formula & symmetry & system & theory & ⟨δ⟩ relative to InSb [mm/s] \\
\hline
Y$_2$MgSb$_4$ & P$\bar{4}$m2 & 121Sb Mössbauer parameters & r2SCAN+rVV10 & 0.21 \\
PdPt4Sb2 & P4/mmm & 121Sb Mössbauer spectrum & r2SCAN & 1.38 \\